RPBE run on Zn6Cu2Ni5 [I-43m, cubic], (110) surface plane (remark: relaxed again to a volume 8% larger than its try's) finished: adsorption energy of H by RPBE = -0.39 eV, adsorption energy of OH by RPBE = -0.18 eV, adsorption energy of H less that of OH by RPBE = -0.21 eV
RPBE run on MoTiC [P4/nmm, tetragonal], (001) surface plane, slab: large finished: adsorption energy of H by RPBE = -0.66 eV, adsorption energy of S by RPBE = -3.00 eV, adsorption energy of H less that of S by RPBE = 2.34 eV
RPBE run on Ir4Cu3O12 [Im-3, cubic], (310) surface plane finished: adsorption energy of H by RPBE = -1.30 eV
RPBE run on Co2Si-type Ni2Ge, slab: large (remark: −0.41 eV on another face) finished: adsorption energy of H by RPBE = -0.04 eV
RPBE run on Pd5Cu2Ge [Pbam], (201) surface, slab: large finished: adsorption energy of H by RPBE = -0.27 eV, adsorption energy of S by RPBE = -1.01 eV, adsorption energy of H less that of S by RPBE = 0.74 eV
RPBE run on Cu11ZnGa4 [Cmm2], (100) surface, slab: large (remark: relaxed again to a volume 8% larger than its try's) finished: adsorption energy of H by RPBE = -0.18 eV, adsorption energy of CH3 by RPBE = 1.22 eV, adsorption energy of H less that of CH3 by RPBE = -1.41 eV
RPBE run on LiMgRhSn [F-43m], (111) surface finished: adsorption energy of H by RPBE = -0.37 eV
RPBE run on Y4BiSb3 [P63/mmc] (remark: −0.02 eV on another face) finished: adsorption energy of H by RPBE = -1.11 eV
RPBE run on half-Heusler CoTiSb [F-43m, cubic], (110) surface plane finished: adsorption energy of H by RPBE = -0.70 eV
RPBE run on Cu3AsSe4 [I-42m], (102) surface finished: adsorption energy of H by RPBE = -0.17 eV, adsorption energy of S by RPBE = 0.42 eV, adsorption energy of H less that of S by RPBE = -0.59 eV
RPBE run on Hf7ScN10 [Pm, monoclinic], (010) surface plane, slab: large finished: adsorption energy of H by RPBE = -0.21 eV
RPBE run on Pt3B [P2221], (010) surface, slab: large finished: adsorption energy of H by RPBE = -0.20 eV, adsorption energy of S by RPBE = -0.67 eV, adsorption energy of H less that of S by RPBE = 0.47 eV
RPBE run on Pd3Te2 [Cmcm, orthorhombic], (110) surface plane finished: adsorption energy of H by RPBE = 0.08 eV
RPBE run on L10 ZnPt, (101) surface plane finished: adsorption energy of H by RPBE = -0.26 eV, adsorption energy of S by RPBE = -0.70 eV, adsorption energy of H less that of S by RPBE = 0.44 eV
RPBE run on Nb5N6 [P63/mcm], (10-12) surface finished: adsorption energy of H by RPBE = -0.57 eV, adsorption energy of OH by RPBE = -1.56 eV, adsorption energy of H less that of OH by RPBE = 1.00 eV
RPBE run on Ni3Mg2P [R-3m, rhombohedral], (0001) surface plane finished: adsorption energy of H by RPBE = -0.58 eV
RPBE run on PtPrSb [P-6m2, hexagonal], (10-11) surface plane finished: adsorption energy of H by RPBE = -0.52 eV
RPBE run on CuPd3S [Cc, monoclinic], (100) surface plane finished: adsorption energy of H by RPBE = -0.44 eV
RPBE run on TaNiAs2 [P63/mmc], (0001) surface finished: adsorption energy of H by RPBE = -0.23 eV
RPBE run on SnCuPdLi [F-43m, cubic], (110) surface plane finished: adsorption energy of H by RPBE = -0.04 eV
RPBE run on BiNbTa2 [P4/nmm, tetragonal], (001) surface plane finished: adsorption energy of H by RPBE = 0.57 eV
RPBE run on GaCr4B4 [Pmmn, orthorhombic], (001) surface plane finished: adsorption energy of H by RPBE = -0.29 eV, adsorption energy of S by RPBE = -0.87 eV, adsorption energy of H less that of S by RPBE = 0.59 eV
RPBE run on ZrSc2N3 [I4/mmm, tetragonal], (110) surface plane, slab: large finished: adsorption energy of H by RPBE = 0.18 eV
RPBE run on Ir5Pt6Cu4 [P-3m1], (0001) surface finished: adsorption energy of H by RPBE = -0.20 eV, adsorption energy of OOH by RPBE = 3.36 eV, adsorption energy of H less that of OOH by RPBE = -3.56 eV